Q: What does HSE06 hybrid DFT give for a missing N atom in amorphous silicon-nitrogen (42.9 at.% Si and 57.1 at.% N) (remark: this method missed its lab check in oxides; a learned potential made the glass)?
A: The σ of the vertical level E − E$_{V}$ over sites, q = 0 → +1 is 0.51 eV, the σ of the vertical level E − E$_{V}$ over sites, q = 0 → -1 is 0.53 eV and the σ of the vertical level E − E$_{V}$ over sites, q = -1 → 0 is 0.65 eV.

Task: estimate the r2SCAN meta-GGA result for orthorhombic Ca$_{4}$Au in Fdd2, orthorhombic.
Answer: main component V$_{zz}$ of the EFG tensor at Au 3.18 ×10²¹ V/m², asymmetry parameter η of the Au EFG tensor 0.19, absolute value of eQV_zz/h at the gold nucleus 42.1 MHz and highest pure quadrupole resonance frequency of gold 21.2 MHz

Q: What does r2SCAN meta-GGA give for tetragonal Nb$_{2}$Co$_{2}$Zn in P4/mbm, tetragonal (remark: The state that began with all its spins parallel has moments of quite other sizes, and lies 31 meV per spin above this order in r2SCAN, which is far less than in the model. So its spins don't follow the model, and none of these values can be relied on)?
A: The site-averaged Co spin moment (incl. induced contributions) is 0.47 μB.

Q: What does GW (G₀W₀@HSE06) give for hexagonal BaAgSb in P6$_{3}$/mmc, hexagonal?
A: The calculated energy band gap is 0.75 eV.

Q: What does r2SCAN meta-GGA give for tetragonal Mg$_{4}$IrAu$_{3}$ in P4/mmm, tetragonal?
A: The main component V$_{zz}$ of the EFG tensor at Ir is 9.08 ×10²¹ V/m², the asymmetry parameter η of the Ir EFG tensor is 0.00, the absolute value of eQV_zz/h at the iridium nucleus is 179 MHz and the highest pure quadrupole resonance frequency of iridium is 89.6 MHz.

Task: estimate the r2SCAN meta-GGA result for the amorphous Ba$_{0.7}$Al$_{0.3}$O$_{1.15}$/4H-SiC interface (remark: a learned potential made the glass).
Answer: density of the dielectric 4.725 g/cc and high-frequency dielectric constant of the insulator 3.229

Task: estimate the r2SCAN meta-GGA result for rhombohedral Ba$_{3}$RhPt$_{6}$B$_{2}$ in R$\bar{3}$m, rhombohedral.
Answer: main component V$_{zz}$ of the EFG tensor at Pt 19.8 ×10²¹ V/m², asymmetry parameter η of the Pt EFG tensor 0.86 and main component V$_{zz}$ of the EFG tensor at B -0.13 ×10²¹ V/m²

Q: What does r²SCAN + spin-orbit coupling give for Ni7Rh2Cu in P-1?
A: The magneto-crystalline anisotropy energy density K$_{MCA}$ is 0.27 MJ/m³, the MCA energy is 0.021 meV per magnetic atom, the anisotropy field is 0.95 T, the magnetic hardness parameter κ is 0.82 and the upper limit of the energy product is 100 kJ/m³.

Task: estimate the r2SCAN meta-GGA result for a neutral La vacancy in LaInOSe2 in Aem2 (La-rich) (remark: ends as another defect, in which one In atom has moved into the empty site).
Answer: formation energy E$_{f}$ 8.49 eV

Q: What does r²SCAN+rVV10 give for orthorhombic SeO$_{2}$ in P2$_{1}$2$_{1}$2$_{1}$, orthorhombic?
A: The √⟨u²⟩ per Cartesian component for Se at 0 K is 0.042 angstrom and the √⟨u²⟩ per Cartesian component for O at 0 K is 0.067 angstrom.

Task: estimate the r²SCAN + spin-orbit coupling result for monoclinic CaZn$_{2}$IrO$_{6}$ in C2/c, monoclinic.
Answer: μ$_{orb}$ of Ir (spins ∥ [0.95 0 1]) -0.016 μB and Ir orbital moment for magnetization along the b axis -0.024 μB

Task: estimate the r²SCAN+U result for MnPtGeO6 in P-31c.
Answer: K$_{0}$ 184 GPa

Q: What does r²SCAN + spin-orbit coupling give for triclinic Na$_{4}$MnSbO$_{6}$ in P1, triclinic?
A: The μ$_{orb}$ of Mn (spins ∥ [−0.78 1 −0.64]) is -0.022 μB and the μ$_{orb}$ of Mn (spins ∥ [−0.75 0.47 1]) is -0.002 μB.

Task: estimate the DD-RSH-CAM result for a Si antisite on the Zn site in chalcopyrite ZnSiSb$_{2}$ (remark: further charges may be stable).
Answer: (2+/0) charge transition level above the VBM 0.59 eV and (2+/0) charge transition level below the CBM 0.50 eV

Q: What does r2SCAN meta-GGA give for Au-197 Mossbauer data on tetragonal Au$_{2}$ZrGe in P4/mmm, tetragonal?
A: The gold quadrupole splitting Δ is -1.06 mm/s, the main component V$_{zz}$ of the EFG tensor at Au is -9.94 ×10²¹ V/m² and the asymmetry parameter η of the Au EFG tensor is 0.16.

Q: What does r2SCAN meta-GGA give for the 193Ir Mössbauer spectrum of ScRhIr6 in Fm-3m?
A: The iridium quadrupole splitting Δ is 1.10 mm/s, the main component V$_{zz}$ of the EFG tensor at Ir is 6.26 ×10²¹ V/m² and the asymmetry parameter η of the Ir EFG tensor is 0.95.